crystal	space group	case	functional	remark	highest Γ-point phonon frequency [cm-1]	experiment
tetragonal H4NBr	-	-	PBEsol+D3	without LO-TO splitting	3091	H4NBr (phase II, disordered cubic (CsCl type), P-43m): highest zone-centre phonon = 3135 cm⁻¹ (single crystal, 300 K, F2 N-H stretch (nu3), highest Raman-active fundamental, Raman scattering)
RuNi4	R-3m	-	PBEsol	without LO-TO splitting	296	-
Ca2SnSe3	P-3m1	-	optB88-vdW	without LO-TO splitting	246	-
Mg3Ir2RhAl3	P-62m	-	PET-OMAD-S (machine-learned potential)	without LO-TO splitting	374	-
RbBr2	I4/mmm	-	HSE06	without LO-TO splitting	254	-
LaTiCu2Ga	I-4m2	-	HISS	doubtful: it relaxed to a cell whose proportions differ from the given one's by over 8%; without LO-TO splitting	221	-
AuRhS2	R-3m	-	HSE06	without LO-TO splitting	444	-
PbCdSe2	R-3m	+2% uniaxial strain along [0001]	r2SCAN	without LO-TO splitting	154	-